r2SCAN run on AlCoO₃ (space group R32, no. 155) finished: theoretical electronic band gap = 1.8 eV
PBE run on Cl₆Cs₃V (space group P2₁/c, no. 14) finished: formation enthalpy = -1.8 eV/atom
r²SCAN+rVV10 run on K₂Mn₂S₄V (space group Ibam, no. 72) finished: atomic volume = 22 A^3/atom
r2SCAN run on LuNi4P2 (space group P42/mnm) finished: formation enthalpy = -0.9 eV/atom
PBE run on Nd3NiPd2Sn3 (space group P-62m) finished: formation enthalpy = -0.8 eV/atom
PBEsol run on BiCsHf₂O₆ (space group Pmc2₁, no. 26) finished: atomic volume = 14 A^3/atom
r2SCAN run on Cs₂Cu₃Se₈V₂ (space group C2, no. 5) finished: magnetic moment per atom = 0.0 μ_B/atom
r2SCAN run on BaPdF4 (space group P42/mmc) finished: theoretical Eg (direct) = 1.18 eV
HSE06 run on CsKCoO3 (space group P21/m) finished: theoretical Eg (direct) = 3.10 eV, crystal density = 3.79 g/cm³
r2SCAN run on BNTiV (space group Cmcm, no. 63) finished: K0 = 288 GPa
r²SCAN+U+rVV10 run on Br₆MoW (space group P3̄1m, no. 162) finished: magnetic moment per atom = 0.0 μ_B/atom
HSE06 run on ScHf3N5 (space group Cm) finished: theoretical electronic band gap = 1.9 eV
derived from r²SCAN and from AFQMC on cohesion (with the RPA's size correction) run on CCaN₂ (space group I4/mcm, no. 140) finished: volume-normalised AFQMC cohesive energy = 0.466 eV/Å³
PBE run on MnO₄V (space group C2/c, no. 15) finished: largest atomic magnetic moment = 3.08 Bohr magnetons, magnetization = 0.00 T, energy of the lowest non-ferromagnetic order relative to the ferromagnetic state = -19 meV per magnetic atom
r2SCAN run on Yb3CdIn2 (space group P-3m1) finished: K0 = 46 GPa
r²SCAN+rVV10 run on AgCsFe₂Te₄ (space group P2, no. 3) finished: atomic volume = 36 A^3/atom
r²SCAN+U run on B₇BeMn₈O₃₂Pb₈ (space group P1, no. 1) finished: modulus of rigidity = 34 GPa, Young's modulus = 87 GPa
r²SCAN+rVV10 run on C₁₆F₉Sb₃ (space group P3, no. 143) finished: formation enthalpy = -1.0 eV/atom
r2SCAN run on BRuW (space group Pmma, no. 51) finished: magnetic moment per atom = 0.0 μ_B/atom
r2SCAN run on BaBiFPt (space group P4/nmm, no. 129) finished: atomic volume = 24 A^3/atom
PBEsol run on Zr3S2Cl6 (space group P-3m1) finished: crystal density = 3.34 g/cm³, density of states at the Fermi level = 0.48 per eV per atom
HSE06 run on LiCuSe (space group P4/nmm) finished: theoretical Eg (direct) = 2.01 eV
r2SCAN run on O₉Pb₃Ti₂Zr (space group Pmm2, no. 25) finished: magnetic moment per atom = 0.0 μ_B/atom
PBEsol+DMFT at 600 K run on betaII-Li₂MnO₄Si, double counting: following, kelvin: 600 finished: magnetic-ion contribution to the states at the poorer edge of the DMFT gap (0 if there is no gap or a wide band sets it) = 34 %, site-averaged persistent magnetic moment μ_Mn in DMFT = 4.8 Bohr magnetons